DFT results

CH2CHC(C)O adsorbed on Ru(10-15) by rev-vdW-DF2 => shortest bond from adsorbate C to surface Ru 2.02 Å, shortest bond from adsorbate O to surface Ru 1.99 Å, longest C-C bond length within the adsorbate 1.47 Å, C-O bond length within the adsorbate 1.34 Å, C-H bond length within the adsorbate 1.09 Å
amorphous InGaZnO4, O atom (bonded to 2 In and 1 Ga; 2.60 Å from the defect) at an O vacancy (charge +2; the missing O was bonded to 3 In and 1 Zn; nearest metals In at 2.1 Å, Zn at 2.2 Å, In at 2.4 Å, In at 2.9 Å and Ga at 3.0 Å) by HSE06 on r²SCAN geometries (remark: such values missed their lab check; a learned potential made the glass) => quadrupole coupling C_Q of ¹⁷O 6.50 MHz
methylated amorphous SiO2 (a model of SiOCH), with 2.8 Si-CH3 and 1.4 OH per nm², dicarbonyl(cyclopentadienyl)(ethyl)ruthenium adsorbed on a full inhibitor layer of (dimethylamino)trimethylsilane (bound by SiMe3(NMe2) + H* → SiC3H9* + C2H7N; 0.7 per nm²), 1.45 nm² cell by transition-state theory on optB88-vdW//r²SCAN+rVV10 (remark: not checked against measurements; one patch of a glass that a learned potential made; the slab may have a lower form; with estimated vibrations) => Arrhenius activation energy of molecular desorption (250 °C) 0.72 eV, log10 of the rate constant of molecular desorption in s⁻¹ (150 °C) 9.3, log10 of the rate constant of molecular desorption in s⁻¹ (250 °C) 11.0, log10 of the rate constant of molecular desorption in s⁻¹ (350 °C) 12.1
Rh-on-Rh(111) thermal ALD (dose order: Rh(COD)(acac), O2, NH3), doses: 10 Pa for 2 s then 100 Pa for 10 s then 100 Pa for 10 s, with 5 s purges, acac: acetylacetonate, cod: 1,5-cyclooctadiene by a mean-field microkinetic model on rev-vdW-DF2 (worse than guessing on published processes) (remark: this model missed its lab check; the model has no sink for the precursor's carbon, so any that stays limits growth; no sign that the precursor is stable; the precursor may go on decomposing, so the real window may end far lower; the film may be impure) => highest temperature of the ALD window (scanned from 50 to 400 °C) 400 °C
clean Si(001)-(2×1) surface, reaction Si2Cl6(g) → Si2Cl5* + Cl* (dissociative adsorption; the two halves go to the two atoms of one dimer) at whichever two nearby dimer atoms give the lowest path (bare Si and bare Si), surface cell area 2.36 nm² by transition-state theory on RPBE//r²SCAN+rVV10 (remark: r2SCAN+rVV10 missed its lab check on barriers; a lower path may exist) => log10 of the rate of crossing the barrier in s⁻¹ (from the gas at 1 Torr, per free site, 400 °C) -4.5, log10 of the rate of crossing the barrier in s⁻¹ (from the gas at 1 Torr, per free site, 600 °C) -3.3, log10 of the rate of crossing the barrier in s⁻¹ (from the gas at 1 Torr, per free site, 800 °C) -2.6, log10 of the rate of crossing the barrier in s⁻¹ (from the gas at 1 Torr, per free site, 1000 °C) -2.0
GaN, antisite nitrogen on the gallium sublattice, charge +3, spin 1/2, about Cs symmetry, nucleus: Ga with 4 N at 1.94 to 1.96 Å, 3.49 Å from the atom with the most spin by PBEsol on HSE06 geometries (remark: the isotropic part lacks core polarization) => isotropic ⁶⁹Ga hyperfine coupling a -14.1 MHz, axial ⁶⁹Ga hyperfine coupling b (A∥ = a + 2b) 0.58 MHz
two H trapped at one O vacancy in amorphous In–Ga–Zn–O with an In:Ga:Zn cation ratio of 2:1:3, averaged over sites by HSE06 (remark: a learned potential made the glass; not checked against measurements) => lowest single-hop barrier (charge 0, H moves among the metals) 0.65 eV
Co(0001), with a full layer of H in fcc hollows, band of the in-plane vibration of H bonded to three Co (mixed with the up-and-down vibration of H bonded to three Co; the highest in wavenumber of 4 such; 6 modes per cell), 0.8 nm² supercell by rev-vdW-DF2 (remark: such values missed their lab check in r2SCAN+rVV10) => harmonic wavenumber (intensity-weighted mean) 1182 cm-1